r²SCAN run on NiHoSb (F-43m) finished: stiffness coefficient c11 = 212 GPa, stiffness coefficient c12 = 47.1 GPa, stiffness coefficient c44 = 55.3 GPa
r²SCAN run on Fe2Y2CP2 (C2/m) finished: stiffness coefficient c44 = 86.7 GPa, stiffness coefficient c55 = 59.0 GPa, stiffness coefficient c66 = 63.2 GPa, stiffness coefficient c15 = -17.2 GPa, stiffness coefficient c25 = 10.0 GPa, stiffness coefficient c35 = -36.6 GPa